Within DFT (r2SCAN), Nb3GaBa4O12 [Im-3m, No. 229] is found to have a 5p orbital population per Ba atom (occupied states) of 5.9, a centroid of the occupied Ba 5p PDOS (E_F = 0) of -13.50 eV, a 4s orbital population per Ga atom (occupied states) of 0.5, a centroid of the occupied Ga 4s PDOS (E_F = 0) of -8.84 eV, a 4p orbital population per Ga atom (occupied states) of 0.7 and a centroid of the occupied Ga 4p PDOS (E_F = 0) of -6.57 eV. RuLi4H6 [R-3c, No. 167] was studied in DFT (r2SCAN), where its 4d orbital population per Ru atom (occupied states) equals 7.8, its ruthenium 4d band centre (filled states only, valence band top at zero) equals -0.97 eV, its 1s orbital population per H atom (occupied states) equals 1.3 and its hydrogen 1s band centre (filled states only, valence band top at zero) equals -3.09 eV. CrP3O9 [P2_1/c, No. 14] was studied in r2SCAN+U, where its 3d orbital population per Cr atom (occupied states) equals 4.0, its chromium 3d band centre (filled states only, valence band top at zero) equals -2.07 eV, its 3p orbital population per P atom (occupied states) equals 1.1, its phosphorus 3p band centre (filled states only, valence band top at zero) equals -6.42 eV, its 2p orbital population per O atom (occupied states) equals 4.9 and its oxygen 2p band centre (filled states only, valence band top at zero) equals -3.80 eV. Ga3Pt4Ba2Sb [P-4m2, No. 115] was studied in DFT (r2SCAN), where its 5p orbital population per Ba atom (occupied states) equals 5.9, its centroid of the occupied Ba 5p PDOS (E_F = 0) equals -13.25 eV, its 5d orbital population per Pt atom (occupied states) equals 9.1, its centroid of the occupied Pt 5d PDOS (E_F = 0) equals -3.26 eV, its 4s orbital population per Ga atom (occupied states) equals 1.4 and its centroid of the occupied Ga 4s PDOS (E_F = 0) equals -6.40 eV. Within DFT (r2SCAN), Ga4Ir2Sc3 [C2/m, No. 12] is found to have a 3d orbital population per Sc atom (occupied states) of 1.8, a centroid of the occupied Sc 3d PDOS (E_F = 0) of -2.28 eV, a 5d orbital population per Ir atom (occupied states) of 8.0, a centroid of the occupied Ir 5d PDOS (E_F = 0) of -2.76 eV, a 4s orbital population per Ga atom (occupied states) of 1.1 and a centroid of the occupied Ga 4s PDOS (E_F = 0) of -6.89 eV. Within r2SCAN+rVV10, Cm2SeCl4 [C2/c, No. 15] is found to have a Cm 6d electron count per atom (filled states) of 1.7, a Cm 5f electron count per atom (filled states) of 7.1, a centroid of the occupied Cm 5f PDOS (VBM set to zero) of -2.38 eV, a 4p orbital population per Se atom (occupied states) of 4.6, a selenium 4p band centre (filled states only, valence band top at zero) of -1.09 eV and a 3p orbital population per Cl atom (occupied states) of 5.4. Within r2SCAN+rVV10, BiNa2AsTe4 [P2/m, No. 10] is found to have a 4p orbital population per As atom (occupied states) of 2.9, an arsenic 4p band centre (filled states only, valence band top at zero) of -3.64 eV, a 5s orbital population per Te atom (occupied states) of 1.8, a tellurium 5s band centre (filled states only, valence band top at zero) of -10.35 eV, a 5p orbital population per Te atom (occupied states) of 4.6 and a tellurium 5p band centre (filled states only, valence band top at zero) of -1.82 eV. Tl2KRbTe2 [P-3m1, No. 164] was studied in r2SCAN+rVV10, where its 4p orbital population per Rb atom (occupied states) equals 6.0, its rubidium 4p band centre (filled states only, valence band top at zero) equals -12.10 eV, its 3p orbital population per K atom (occupied states) equals 6.0, its potassium 3p band centre (filled states only, valence band top at zero) equals -14.97 eV, its 6s orbital population per Tl atom (occupied states) equals 1.9 and its thallium 6s band centre (filled states only, valence band top at zero) equals -5.35 eV. Within r2SCAN+rVV10, CuBaSb [P6_3/mmc, No. 194] is found to have a 5p orbital population per Ba atom (occupied states) of 6.0, a centroid of the occupied Ba 5p PDOS (E_F = 0) of -14.00 eV, a 3d orbital population per Cu atom (occupied states) of 9.8, a centroid of the occupied Cu 3d PDOS (E_F = 0) of -3.03 eV, a 5s orbital population per Sb atom (occupied states) of 1.7 and a centroid of the occupied Sb 5s PDOS (E_F = 0) of -9.47 eV. TlK2Rb3I6 [C2/m, No. 12] was studied in r2SCAN+rVV10, where its 6p orbital population per Tl atom (occupied states) equals 0.9, its 5p orbital population per I atom (occupied states) equals 5.7 and its iodine 5p band centre (filled states only, valence band top at zero) equals -0.94 eV. AlTi4Sb [C2/m, No. 12] was studied in DFT (r2SCAN), where its 5p orbital population per Sb atom (occupied states) equals 3.7 and its centroid of the occupied Sb 5p PDOS (E_F = 0) equals -4.05 eV. Within DFT (r2SCAN), Ag8BaAs4 [I4/m, No. 87] is found to have a 5p orbital population per Ba atom (occupied states) of 6.0, a centroid of the occupied Ba 5p PDOS (E_F = 0) of -13.95 eV, a 4d orbital population per Ag atom (occupied states) of 9.8, a centroid of the occupied Ag 4d PDOS (E_F = 0) of -4.62 eV, a 4s orbital population per As atom (occupied states) of 1.8 and a centroid of the occupied As 4s PDOS (E_F = 0) of -10.75 eV. Within DFT (r2SCAN), Ti2Sc4Ge3N3 [C2/c, No. 15] is found to have a 3d orbital population per Sc atom (occupied states) of 1.7, a centroid of the occupied Sc 3d PDOS (E_F = 0) of -2.89 eV, a 3d orbital population per Ti atom (occupied states) of 2.7, a centroid of the occupied Ti 3d PDOS (E_F = 0) of -2.68 eV, a 4s orbital population per Ge atom (occupied states) of 1.5 and a centroid of the occupied Ge 4s PDOS (E_F = 0) of -8.81 eV. Zn4Mg3Ca [Pmma, No. 51] was studied in DFT (r2SCAN), where its 3d orbital population per Zn atom (occupied states) equals 10 and its centroid of the occupied Zn 3d PDOS (E_F = 0) equals -7.49 eV. IrLaCN [P4/nmm, No. 129] was studied in DFT (r2SCAN), where its 2p orbital population per C atom (occupied states) equals 2.8, its centroid of the occupied C 2p PDOS (E_F = 0) equals -6.69 eV, its 2p orbital population per N atom (occupied states) equals 3.8 and its centroid of the occupied N 2p PDOS (E_F = 0) equals -4.97 eV. K2FeF5·H2O [C2/c, No. 15] was studied in r2SCAN+U, where its 1s orbital population per H atom (occupied states) equals 0.3, its hydrogen 1s band centre (filled states only, valence band top at zero) equals -6.75 eV, its 2p orbital population per F atom (occupied states) equals 5.7 and its fluorine 2p band centre (filled states only, valence band top at zero) equals -1.95 eV. Within DFT (r2SCAN), Sn3NiCu2S8 [R-3m, No. 166] is found to have a 5p orbital population per Sn atom (occupied states) of 2.0, a 3p orbital population per S atom (occupied states) of 4.7 and a sulfur 3p band centre (filled states only, valence band top at zero) of -3.38 eV. Co2Ti3Sb(PO4)6 [P1] was studied in r2SCAN+U, where its 5p orbital population per Sb atom (occupied states) equals 1.3, its antimony 5p band centre (filled states only, valence band top at zero) equals -6.61 eV, its 3p orbital population per P atom (occupied states) equals 1.0, its phosphorus 3p band centre (filled states only, valence band top at zero) equals -7.56 eV, its 2p orbital population per O atom (occupied states) equals 5.0 and its oxygen 2p band centre (filled states only, valence band top at zero) equals -5.35 eV. Within r2SCAN+rVV10, C11H8AuCl2N [Cc] is found to have a 2p orbital population per N atom (occupied states) of 3.5, a nitrogen 2p band centre (filled states only, valence band top at zero) of -5.64 eV, a 1s orbital population per H atom (occupied states) of 0.7, a hydrogen 1s band centre (filled states only, valence band top at zero) of -5.72 eV, a 5d orbital population per Au atom (occupied states) of 9.0 and a gold 5d band centre (filled states only, valence band top at zero) of -3.87 eV. NiCoSc [Imma, No. 74] was studied in DFT (r2SCAN), where its 3d orbital population per Sc atom (occupied states) equals 2.0, its centroid of the occupied Sc 3d PDOS (E_F = 0) equals -2.31 eV, its 3d orbital population per Co atom (occupied states) equals 7.8, its centroid of the occupied Co 3d PDOS (E_F = 0) equals -2.32 eV, its 3d orbital population per Ni atom (occupied states) equals 8.8 and its centroid of the occupied Ni 3d PDOS (E_F = 0) equals -2.26 eV. Within r2SCAN+U, IrNiO4 [I4_1md, No. 109] is found to have a 3d orbital population per Ni atom (occupied states) of 8.1, a centroid of the occupied Ni 3d PDOS (E_F = 0) of -3.47 eV, a 5d orbital population per Ir atom (occupied states) of 6.3, a centroid of the occupied Ir 5d PDOS (E_F = 0) of -4.51 eV, a 2p orbital population per O atom (occupied states) of 4.9 and a centroid of the occupied O 2p PDOS (E_F = 0) of -4.23 eV. Al3PdRu2 [Cmmm, No. 65] was studied in DFT (r2SCAN), where its 4d orbital population per Ru atom (occupied states) equals 7.7, its centroid of the occupied Ru 4d PDOS (E_F = 0) equals -2.22 eV, its 4d orbital population per Pd atom (occupied states) equals 9.3, its centroid of the occupied Pd 4d PDOS (E_F = 0) equals -3.92 eV, its 3p orbital population per Al atom (occupied states) equals 2.0 and its centroid of the occupied Al 3p PDOS (E_F = 0) equals -3.96 eV. Within DFT (r2SCAN), Ru5WSc2B2 [P4/mbm, No. 127] is found to have a 2p orbital population per B atom (occupied states) of 2.4 and a centroid of the occupied B 2p PDOS (E_F = 0) of -3.91 eV. Within DFT (r2SCAN), Ce2Ni7-type Co7Th2 is found to have a 6d orbital population per Th atom (occupied states) of 3.2, a centroid of the occupied Th 6d PDOS (E_F = 0) of -2.99 eV, a 5f orbital population per Th atom (occupied states) of 0.7, a centroid of the occupied Th 5f PDOS (E_F = 0) of -1.79 eV, a 3d orbital population per Co atom (occupied states) of 7.8 and a centroid of the occupied Co 3d PDOS (E_F = 0) of -2.32 eV.